Simulation summary

Within r²SCAN, Pt5TlP (platinum thallium phosphide) (No. 123) is found to have a ρ of 17.82 g/cm3, a decomposition energy (negative if stable) of -9 meV per atom, a cohesive energy of 5.13 eV per atom and a DOS at the Fermi level of 0.19 per eV per atom.
Within r²SCAN+rVV10, RbGeI3 (Pna21) is found to have a ρ of 4.40 g/cm3, a decomposition energy (negative if stable) of 9 meV per atom and a cohesive energy of 2.73 eV per atom.